Calculated properties

lone W adatom on the Ag-alloyed Al(111) surface, with Ag in 25% of top-layer sites by r²SCAN+rVV10 (remark: a lower site may have been missed; the adatom is metastable, as it's lower once it enters or rearranges the surface; functionals disagree on its spin; the added element's arrangement is assumed) → nearest-neighbour distance to Al at the preferred adsorption site 2.52 Å, adatom z coordinate at its ground-state site, with the clean surface's topmost atom at z = 0 1.81 Å, unsigned Hirshfeld spin moment of the adatom in its ground-state adsorption site 2.87 μ_B